Calculated properties

- HCl* dissociation step to Cl* + H* on NiSi(111), Ni/Si termination, 6.9 Cl per nm² precoverage, in-plane cell area 1.16 nm²: optB88-vdW//rev-vdW-DF2 (remark: the same calculation in rev-vdW-DF2 missed its lab check on clean surfaces' barriers; the layer rearranges into a higher form than its reference, and a lower one may exist) reverse activation barrier from the separately adsorbed products 1.13 eV